Calculated properties

aqueous conversion of [Ga(C6H4O2)2(H2O)]⁻ (trigonal bipyramidal, singlet, ligand bound by 4 phenolic O) to [Ga(C6H4O2)2]⁻ (tetrahedral, singlet, ligand bound by 4 phenolic O), balanced by liquid water; ligand, in any protonation state: catecholate
functional: LC-ωPBE-D3(BJ)/SMD//B3LYP-D4 with no outer waters
remark: not checked against measurements
standard ΔG at 25 °C: -4.4 kJ mol⁻¹

aqueous conversion of [Zn(C2H2O2S)(H2O)4] (octahedral, singlet, ligand bound by 1 carboxyl O and 1 thiol S) to [Zn(C2H2O2S)(H2O)2] (tetrahedral, singlet, ligand bound by 1 carboxyl O and 1 thiol S), balanced by liquid water; ligand, in any protonation state: thioglycolate
functional: ωB97M-V/SMD//B3LYP-D4 with no outer waters
remark: not checked against measurements
standard ΔG at 25 °C: -8.3 kJ mol⁻¹

aqueous conversion of H3P2O7⁻ (singlet, protonated at phosphoryl O ×3) to H3P2O7⁻ (singlet, closed by a hydrogen bond from an acidic OH to another of its oxygens, protonated at phosphoryl O ×3), ligand, in any protonation state: pyrophosphate
functional: r2SCAN-D4/SMD//B3LYP-D4 with no outer waters
remark: not checked against measurements
standard ΔG at 25 °C: -14.3 kJ mol⁻¹

aqueous conversion of [Zn(C2H4NO2)(OH)(H2O)3] (octahedral, singlet, ligand bound by 1 amine N and 1 carboxyl O) to [Zn(C2H4NO2)(OH)(H2O)2] (trigonal bipyramidal, singlet, ligand bound by 1 amine N and 1 carboxyl O), balanced by liquid water; ligand, in any protonation state: glycinate
functional: ωB97M-V/SMD//B3LYP-D4 with 12 explicit outer waters and a learned potential's vibrations
remark: not checked against measurements; unsure by about 10 kJ/mol
standard ΔG at 25 °C: 4.0 kJ mol⁻¹

aqueous conversion of [Zr(C3H2O4)2(H2O)4] (square antiprismatic, singlet, ligand bound by 4 carboxyl O) to [Zr(C3H2O4)2(H2O)3] (capped trigonal prismatic, singlet, ligand bound by 4 carboxyl O), balanced by liquid water; ligand, in any protonation state: malonate
functional: ωB97M-V/SMD//B3LYP-D4 with no outer waters
remark: not checked against measurements
standard ΔG at 25 °C: -4.0 kJ mol⁻¹

aqueous conversion of [Hf(C6H4O2)(OH)2(H2O)2] (distorted octahedral, singlet, ligand bound by 2 phenolic O) to [Hf(C6H5O2)(OH)3(H2O)2] (octahedral, singlet, ligand bound by 1 phenolic O, protonated at phenolic O), balanced by liquid water; ligand, in any protonation state: catecholate
functional: PBE0-D3(BJ)/SMD//B3LYP-D4 with no outer waters
remark: not checked against measurements
standard ΔG at 25 °C: 13.7 kJ mol⁻¹

the aqueous conversion of [Hf(C4H4O6)(H2O)6]²⁺ (square antiprismatic, singlet, ligand bound by 1 alcohol O and 1 carboxyl O, protonated at alcohol O and carboxyl O) to [Hf(C4H5O6)(OH)(H2O)6]²⁺ (dodecahedral, singlet, ligand bound by 1 carboxyl O, protonated at alcohol O ×2 and carboxyl O), balanced by liquid water; ligand, in any protonation state: L-tartrate
functional: PBE0-D3(BJ)/SMD//B3LYP-D4 with no outer waters
remark: not checked against measurements
standard ΔG at 25 °C: 21.4 kJ mol⁻¹

the aqueous conversion of [VO(H3SiO4)(OH)2] (tetrahedral, singlet, ligand bound by 1 O, protonated at O ×3) to [VO2(H3SiO4)(H2O)3] (octahedral, singlet, ligand bound by 1 O, protonated at O ×3), balanced by liquid water; ligand, in any protonation state: silicate
functional: r2SCAN-D4/SMD//B3LYP-D4 with no outer waters
remark: not checked against measurements
standard ΔG at 25 °C: 34.5 kJ mol⁻¹